We ran r2SCAN+rVV10 on SnTiTe<sub>2</sub> (space group R-3m, #166) and found that its electronic density of states N(E<sub>F</sub>) with SO coupling is 0.60 per eV per atom.